According to HSE06 hybrid DFT, the V_N-Be_B complex in BN [F-43m] (charge -1, spin 1/2, about Cs symmetry, nucleus: B with 4 N at 1.54 to 1.57 Å, 2.48 Å from the atom with the most spin, mean of 2 alike) (remark: in a test radical the isotropic part was over 25% off the all-electron value) has an a_iso(¹¹B) of 18.2 MHz and a ¹¹B anisotropic hyperfine constant b (A∥ = a + 2b) of 1.80 MHz.